First-principles data

| Compound | Space group | System | Method | Remark | Formation energy [eV] |
|---|---|---|---|---|---|
| Ti4CSb2P | P-3m1 | neutral O interstitial, 32-atom cell, from the pure elements | r2SCAN meta-GGA | - | -1.16 |
| BePbZn6S8 | Cm | neutral Be-on-Zn antisite (site 1 of 6), 32-atom cell, from the pure elements | r²SCAN+rVV10 | - | -0.07 |
| Hf₃Zr₃NiSb₂ | P31m | neutral Va_Zr center, 27-atom cell, from the pure elements | r²SCAN+SOC | doubtful: it includes the strain energy of another functional's geometry | 3.12 |
| Cd₇STe₆ | R3m | neutral Va_Te center (site 6 of 6), 42-atom cell, from the pure elements | HSE06 hybrid DFT | - | 2.78 |
| Pb₇S₂Se₂Te₃ | P1̄ | neutral Se_Te center (site 2 of 2), 28-atom cell, from the pure elements | DFT (PBEsol) | - | -0.32 |
| Mg₆In₂Ga | P6̄2m | neutral Gaᵢ center, 27-atom cell, from the pure elements | DFT (PBEsol) | doubtful | 1.33 |
| Sc₂HfB₆ | P6/mmm | neutral Va_Sc center, 27-atom cell, from the pure elements | DFT (PBEsol) | - | 5.60 |
| H8CdC4N6S4 | P-1 | neutral S interstitial, 46-atom cell, from the pure elements | DFT-LDA | doubtful: it includes the strain energy of another functional's geometry | 0.68 |
| Sr₂Mg₄Sn₃Bi | P4̄m2 | neutral Va_Mg center (site 2 of 3), 30-atom cell, from the pure elements | r2SCAN meta-GGA | - | 1.72 |
| KBa₃Nb₄O₁₂ | P4/mmm | neutral Va_Ba center (site 3 of 3), 40-atom cell, from the pure elements | SG4 | doubtful: it includes the strain energy of another functional's geometry | 3.62 |
| promethium oxide (Pm₂O₃) | P3̄m1 | neutral Liᵢ center, 30-atom cell, Pm-rich | vdW-DF-cx | doubtful: it includes the strain energy of another functional's geometry | 1.73 |
| Ag₂PbSnCl₆ | R3 | neutral Va_Ag center (site 1 of 2), 30-atom cell, from the pure elements | HSE06 hybrid DFT | - | 1.05 |